DFT results

IrCoAl2 (space group P4/mmm), neutral Ir-on-Al antisite, 32-atom cell by DFT-PBEsol => density of states within about 0.4 eV of the Fermi level 0.465 states/eV per atom, spin polarisation near the Fermi level -1.04 %, net spin moment of the cell 3.215 μB, largest spin moment on one atom 0.516 μB
ordered Zr0.25Ti1.75N (space group Amm2), neutral N vacancy (site 2 of 3), supercell of 24 atoms by DFT-PBEsol => density of states within about 0.4 eV of the Fermi level 0.645 states/eV per atom
ordered Be5Hf0.5Zr0.5 (space group P6/mmm), neutral Be vacancy (site 3 of 3), supercell of 36 atoms by DFT-PBEsol => density of states within about 0.4 eV of the Fermi level 0.304 states/eV per atom
V (space group Im-3m), Mo substituting for V, 1 in 32 by DFT-PBE => density of states within about 0.4 eV of the Fermi level 1.578 states/eV per atom
ordered Zn0.75Cd0.25O (space group Pm-3m) by DFT-PBEsol (remark: doubtful) => density of states within about 0.4 eV of the Fermi level 0.035 states/eV per atom
WSiGe (space group Cmmm), Sn substituting for Ge, 25% Sn by DFT (LDA) => density of states within about 0.4 eV of the Fermi level 0.199 states/eV per atom
HfGe2 (space group Cmcm) by optB88-vdW => density of states within about 0.4 eV of the Fermi level 0.273 states/eV per atom
TaMoS4 (space group P-6m2), biaxially strained by -1.2% in the (0001) plane by DFT-PBE => density of states within about 0.4 eV of the Fermi level 0.329 states/eV per atom
tetragonal SnO, Cu-on-Sn substitution, 1/16 substitution by r²SCAN+rVV10 => density of states within about 0.4 eV of the Fermi level 0.083 states/eV per atom, spin polarisation near the Fermi level -50.31 %, net spin moment of the cell 0.970 μB, largest spin moment on one atom 0.619 μB
SrCu4As2 (space group R-3m), neutral Cu vacancy (next to 4 As and 6 Cu), supercell of 28 atoms by DFT-r2SCAN => density of states within about 0.4 eV of the Fermi level 0.210 states/eV per atom
ordered ZrS1.5Se0.5 (space group P3m1), neutral S vacancy (site 2 of 3), supercell of 24 atoms by PBE+D3(BJ) (remark: doubtful) => density of states within about 0.4 eV of the Fermi level 0.371 states/eV per atom
ZrTiSnSe6, I-on-Se substitution (next to 2 Sn and 1 Ti) in a sheet, 5.56% I-doped by DFT-PBEsol => density of states within about 0.4 eV of the Fermi level 0.227 states/eV per atom